Computed values

1. PdIn6 [P4/mmm]: r2SCAN Pd–In nearest-neighbor distance 2.79 Å, smallest indium–indium separation d_min 3.18 Å
2. Na8HfP4 [Fd-3m]: r2SCAN energy above the ground-state hull 0.0 meV atom⁻¹, E_coh 2.85 eV atom⁻¹, theoretical density 2.58 g/cm^3, energy of formation including the spin-orbit interaction -0.658 eV atom⁻¹
3. Pt3Ge2 [Cmcm]: r2SCAN Pt–Ge nearest-neighbor distance 2.55 Å
4. Ra3Ga2Ge4O14 [P321]: r2SCAN formation energy -2.27 eV atom⁻¹
5. Cs2PbICl3 [I4mm]: r²SCAN + spin-orbit coupling hole-band spin splitting 5 meV, valence-band linear Rashba/Dresselhaus spin-splitting coefficient 0.28 eV Å, CB spin splitting 4 meV, CB spin-splitting coefficient α 0.22 eV Å
6. SrCuAl [P4/nmm]: r2SCAN formation energy -0.21 eV atom⁻¹
7. MnFe6Ga [P-6m2]: r2SCAN number of electrons in occupied 4p states per Ga atom 2.9, centroid of the occupied Ga 4p PDOS (E_F = 0) -3.78 eV
8. Ca2FeNb2O8 [C2/c]: r²SCAN+U magnetisation μ_0M 0.29 T
9. Sr2NiPt3Si4 [P-4m2]: r2SCAN 450 nm reflectance 45 %, 550 nm reflectance 60 %, 633 nm reflectance 62 %, 650 nm reflectance 63 %
10. Ta11O2 [P1]: r2SCAN average volume per atom 16.1 A^3/atom
11. NiFe3Cr2(PO4)6 [P1]: r²SCAN+U number of electrons in occupied 3p states per P atom 1.0, barycentre of the filled part of the P 3p band referenced to the valence band edge E_v -5.28 eV, number of electrons in occupied 2p states per O atom 5.1, barycentre of the filled part of the O 2p band referenced to the valence band edge E_v -3.08 eV
12. Y2TaPd9 [P4/mmm]: r2SCAN smallest palladium–palladium separation d_min 2.74 Å, Ta–Pd nearest-neighbor distance 2.74 Å, Y–Pd nearest-neighbor distance 2.85 Å